PBE+D4 run on Mg6GaSb (Pmm2) finished: N(E) within ~0.4 eV of EF = 0.436 states/eV per atom
PBE run on cubic ZrN, niobium replacing zirconium, 12.5% Nb finished: N(E) within ~0.4 eV of EF = 0.345 states/eV per atom